{"compound": "β-silicon nitride", "system": "complex of a H interstitial defect and a Ge substitutional on Si, charge 0, spin 1/2, about Cs symmetry, nucleus: N with 2 Si at 1.72 to 1.73 Å and 1 Ge at 1.88 Å, 1.88 Å from the atom with the most spin, mean of 2 alike", "method": "DD-PBE0 on HSE06 geometries", "remark": "this charge is never the stable one", "isotropic ¹⁴N hyperfine coupling a [MHz]": 10.5, "axial ¹⁴N hyperfine coupling b (A∥ = a + 2b) [MHz]": 4.22, "quadrupole coupling eQVzz/h of ¹⁴N [MHz]": -2.42, "net spin on the atom (in its Voronoi cell) [electrons]": 0.076}
{"compound": "gallium(III) nitride (GaN)", "system": "complex of a Ga vacancy defect and an O substitutional on N, charge 0, spin 1, about Cs symmetry, nucleus: N with 3 Ga at 1.92 to 1.93 Å, with the most spin, mean of 2 alike", "method": "PBEsol on HSE06 geometries", "remark": "the ground state is unsure", "isotropic ¹⁴N hyperfine coupling a [MHz]": 11.8, "axial ¹⁴N hyperfine coupling b (A∥ = a + 2b) [MHz]": 14.5, "quadrupole coupling eQVzz/h of ¹⁴N [MHz]": 2.49, "net spin on the atom (in its Voronoi cell) [electrons]": 0.646}
{"compound": "Si2N2O", "space_group": "Cmc21", "system": "Cu on Si's site, charge +1, spin 2, about C1 symmetry, nucleus: N with 2 Si at 1.76 Å and 1 Cu at 1.85 Å, 1.85 Å from the atom with the most spin", "method": "HSE06", "isotropic ¹⁴N hyperfine coupling a [MHz]": 13.3, "axial ¹⁴N hyperfine coupling b (A∥ = a + 2b) [MHz]": 7.51, "quadrupole coupling eQVzz/h of ¹⁴N [MHz]": 3.55, "field-gradient asymmetry η": 0.10, "net spin on the atom (in its Voronoi cell) [electrons]": 0.833, "net s spin on the atom (in its PAW sphere) [electrons]": 0.028}
{"compound": "aluminum nitride (AlN)", "system": "complex of a N vacancy defect and an Al vacancy defect, charge +3, spin 3/2, about Cs symmetry, nucleus: N with 4 Al at 1.89 Å, 2.88 Å from the atom with the most spin, mean of 2 alike", "method": "r2SCAN on HSE06 geometries", "remark": "a state with opposed spins is lower; the ground state is unsure; in a test radical the isotropic part was over 25% off the all-electron value", "isotropic ¹⁴N hyperfine coupling a [MHz]": 1.59, "axial ¹⁴N hyperfine coupling b (A∥ = a + 2b) [MHz]": 0.99}